Calculated properties

Cd3HgTe4 (cadmium mercury telluride) (P-43m, #215); HSE06 (remark: doubtful: it includes the strain energy of another functional's geometry); energy of mixing from CdTe and HgTe in the F-43m structure 3.001 meV/atom
CdHg3Te4 (cadmium mercury telluride) (P-43m, #215); PBEsol+D3(BJ) (remark: doubtful: it includes the strain energy of another functional's geometry); energy of mixing from CdTe and HgTe in the F-43m structure 2.978 meV/atom